crystal & system & theory & remark & result \\
\hline
low-k organosilicate glass (SiCOH) with a 1:3 CH3:Si ratio (Si$_{30}$C$_{10}$O$_{55}$H$_{30}$ supercell) & reaction Si-O + NH3 → Si-NH2 + H-O of one molecule with one Si-O bond, for one 1.63 Å Si–O bond chosen for its low-energy transition state, attacked Si coordinated by 4 O, leaving O by 2 Si, Si–O–Si angle 126° & rev-vdW-DF2 on r2SCAN+rVV10 geometries & not checked against measurements; the glass is a bond-switching model & reactant complex energy with respect to the isolated molecule and the empty glass -0.40 eV \\
gaseous Li(allyl) & name: (allyl)lithium & binary-encounter-Bethe (BEB) theory on Hartree-Fock orbitals with an ωB97M-V threshold & not checked against measurements & total EI cross section (8 eV) 0.411 Å²; total EI cross section (10 eV) 1.14 Å²; total EI cross section (12 eV) 1.80 Å²; total EI cross section (15 eV) 3.02 Å²; total EI cross section (20 eV) 5.13 Å²; total EI cross section (30 eV) 7.94 Å² \\